Calculated properties

1. initially clean Ag(100) after adsorption of 6.0 F atoms per nm², surface unit cell of 1.33 nm²: r2SCAN+rVV10 (remark: from a provisional projection) mean F-Ag ICOHP (added F bonded to 4 Ag) -0.62 eV, mean F-Ag bond order ICOBI (added F bonded to 4 Ag) 0.09